Calculated properties

Task: estimate the GGA-PBEsol result for Sc₃AuGa₂ (space group P4/mmm).
Answer: ρλ figure of merit for basal-plane transport 14.46 10⁻¹⁶ Ω m², ρ_0λ along c 23.18 10⁻¹⁶ Ω m² and ν_VRH 0.331

Task: estimate the GGA-PBEsol result for SrMgCu (space group P4/nmm).
Answer: ρλ figure of merit for basal-plane transport 11.64 10⁻¹⁶ Ω m², ρ_0λ along c 21.10 10⁻¹⁶ Ω m², ν_VRH 0.327, polycrystalline longitudinal sound velocity 3.573 km s⁻¹, shear sound speed (polycrystalline) 1.812 km s⁻¹ and elastic Debye temperature θ_D 205.7 K

Task: estimate the r²SCAN result for MgZr2Zn (space group P4mm).
Answer: ρλ figure of merit for basal-plane transport 10.87 10⁻¹⁶ Ω m² and ρ_0λ along c 36.58 10⁻¹⁶ Ω m²

Task: estimate the r²SCAN result for ScPtAg (space group I4mm).
Answer: ρλ figure of merit for basal-plane transport 15.23 10⁻¹⁶ Ω m² and ρ_0λ along c 11.09 10⁻¹⁶ Ω m²

Task: estimate the r²SCAN result for SrMgZn₂ (space group R3̄m) (lattice parameters set to SrMgCu₂ values).
Answer: ρλ figure of merit for basal-plane transport 10.34 10⁻¹⁶ Ω m² and ρ_0λ along c 20.83 10⁻¹⁶ Ω m²

Q: What does GGA-PBEsol give for PdSn (space group P6₃/mmc) (lattice parameters set to AuSn values)?
A: The ρλ figure of merit for basal-plane transport is 7.930 10⁻¹⁶ Ω m² and the ρ_0λ along c is 17.37 10⁻¹⁶ Ω m².

Task: estimate the r²SCAN result for MoIr₂Ga (space group P4/mmm).
Answer: ρλ figure of merit for basal-plane transport 12.09 10⁻¹⁶ Ω m² and ρ_0λ along c 12.62 10⁻¹⁶ Ω m²

Q: What does r²SCAN give for MgY2Cu (space group P4/mmm)?
A: The ρλ figure of merit for basal-plane transport is 16.11 10⁻¹⁶ Ω m² and the ρ_0λ along c is 14.95 10⁻¹⁶ Ω m².